{"compound": "PdCo", "space_group": "R-3m, No. 166", "method": "LDA", "V/N [Å³ per atom]": 12.4}
{"compound": "MoS2", "system": "sheet, +3% in-plane biaxial strain", "method": "non-SCC DFTB+LJ (tight binding)", "remark": "without LO-TO splitting", "highest phonon wavenumber at q = 0 (without LO–TO splitting) [1/cm]": 698}
{"compound": "LiAg2Cd", "space_group": "Fm-3m, No. 225", "system": "at the lattice parameters of ScAg2Cd", "method": "PBEsol", "mean distance to the closest neighbouring atom [Å]": 2.879, "mean Li-site bond distance (CN = 8) [Å]": 2.879}
{"compound": "FeCo3", "space_group": "Pm-3m, No. 221", "method": "r²SCAN", "DOS at E_F [states/eV per atom]": 0.528, "mean Fermi velocity ⟨v_F⟩ [10⁵ m/s]": 5.060, "spin polarization near E_F [%]": -54.62, "largest on-site spin moment [Bohr magnetons]": 2.921}
{"compound": "NbP", "space_group": "P-6m2, No. 187", "method": "PET-OMat-S (machine-learned potential)", "elastic Debye temperature θ_D [K]": 558.2}
{"compound": "KLaZr2O6", "space_group": "P4/mmm, No. 123", "method": "MACE-MPA-0 (machine-learned potential)", "bulk modulus B_0 [GPa]": 164}
{"compound": "AgCu3O8", "space_group": "Amm2, No. 38", "method": "PBE+D3(BJ)", "lattice parameter along the a axis [Å]": 8.978, "b [Å]": 2.885, "unit-cell edge length c [Å]": 9.843, "calculated density [g/cm³]": 5.555, "mean distance to the closest neighbouring atom [Å]": 1.914}
{"compound": "SnSi3CGe3", "space_group": "Pm", "system": "+1% biaxial strain in the (001) plane", "method": "SCAN", "electronic density of states near the Fermi level (within about 0.2 eV) [states/eV per atom]": 0.115}
{"compound": "LaTiO3", "space_group": "I4/mcm, No. 140", "method": "BLYP", "remark": "doubtful: it includes the strain energy of another functional's geometry", "ΔE_f [eV atom⁻¹]": -3.35}
{"compound": "cubic perovskite BaTiO3", "system": "under +3.38% shear between [001] and [110]", "experimental value": "unstrained BaTiO3 (Pm-3m): band gap 3.41 eV (thermal gap from high-temperature equilibrium conductivity (above 600 C), conductivity minimum vs PO2)", "method": "GW (G0W0 from PBE)", "theoretical bandgap [eV]": 2.84}
{"compound": "B1 GaN", "method": "PBEsol", "E − E_WZ [meV atom⁻¹]": 340.1}
{"compound": "MnFePtNi9", "space_group": "P4mm", "system": "-2.4% biaxial strain in the (110) plane", "method": "PBEsol", "lattice parameter along the a axis [Å]": 3.527, "unit-cell edge length c [Å]": 10.35, "calculated density [g/cm³]": 10.77, "mean distance to the closest neighbouring atom [Å]": 2.430, "minimum first-shell distance around Fe [Å]": 2.420, "longest Fe–X distance (X = first-shell neighbor) [Å]": 2.547}
{"compound": "Cs3GaP2", "space_group": "C2/c", "method": "PBE0@PBE", "theoretical bandgap [eV]": 2.43}
{"compound": "ReSSe", "system": "sheet", "method": "HSE03", "remark": "doubtful: this k-mesh is coarse for a metal", "work function Φ [eV]": 4.57}
{"compound": "InBiGaAlSb4", "space_group": "Aem2, No. 39", "system": "(100) plane strained biaxially by -3%", "method": "PET-OMat-S (machine-learned potential)", "V/N [Å³ per atom]": 34.7}
{"compound": "Zr2CN", "space_group": "P4/mmm, No. 123", "system": "(001) plane strained biaxially by +2.4%", "method": "SevenNet-l3i5 (machine-learned potential)", "V/N [Å³ per atom]": 13.2}